Simulation summary

ordered GeS0.5Se0.5, nanosheet; CHGNet 0.3.0 (machine-learned potential) (remark: doubtful: it relaxed to a cell whose proportions differ from the given one's by over 8%); lowest optical phonon at the zone centre (negative if imaginary) 60.90 cm⁻¹
MoPtS4 [P-6m2]; GFN1-xTB (tight binding) (remark: doubtful: it relaxed to a cell whose proportions differ from the given one's by over 8%); lowest optical phonon at the zone centre (negative if imaginary) -111.9 cm⁻¹
orthorhombic Pb2ZrTiO6 (PZT 50/50) [Pmm2]; MACE-MPA-0 (machine-learned potential); lowest optical phonon at the zone centre (negative if imaginary) 37.40 cm⁻¹
tetragonal Na2AgInP2 [P-4m2]; PET-OMAD-S (machine-learned potential); lowest optical phonon at the zone centre (negative if imaginary) 51.99 cm⁻¹